Calculated properties

| Compound | Case | Theory | Remark | TS imag. freq. (lower limit) [1/cm] |
|---|---|---|---|---|
| SiO$_2$ (amorphous, F coverage 4.1 nm⁻²) | etch step (*O)2SiF2 + HF(g) + NH3(g) → (*O)SiF3 + *OH + NH3(g) (HF breaking the Si-O back bond, with NH3 as the proton's relay), cleavage of the 1.61 Å bond of the Si initially coordinated by F at 1.56 and 1.58 Å and O at 1.60 and 1.61 Å, cell area 1.45 nm² | r²SCAN+rVV10 | one patch of a glass that a learned potential made; one site of one small amorphous model; the saddle covers only a later part of the step; the surface is metastable, as it has a lower form; so low a frequency is only rough | 154 |